Simulation summary

Formula, Symmetry, Theory, Remark, me* [m_e]
Li2AuBr, Fm-3m, r2SCAN, -, 0.20
Al2SeSI2, P-1, BEEF-vdW, doubtful, 0.57
LiLaS2, P-3m1, WC, -, 0.69
Ga2AlAsS3, Cm, r2SCAN, -, 0.20
CsBrCl2, R-3m, r2SCAN, -, 1.07
Rb3AuI2, Immm, PBEsol, -, 0.70
MgGeAsP, I2_12_12_1, r2SCAN, -, 0.40
SbAlO2S, P4mm, PBEsol, -, 0.39